A C atom (in a molecule with no bond to the surface; bonded to 2 H and 2 C) of intact adsorbed (2,4-dimethylpentadienyl)(ethylcyclopentadienyl)ruthenium on α-cristobalite SiO2(101) surface with 4.9 single silanol groups per nm² (surface coverage 0.61 nm⁻²) was studied in HSE06 ΔSCF on r2SCAN+rVV10 geometries (remark: its lab check passed, but had no case like this), where its C 1s core-electron binding energy (CEBE) from the adsorbate-free substrate's vacuum level on a scale anchored to one measured line equals 290.57 eV.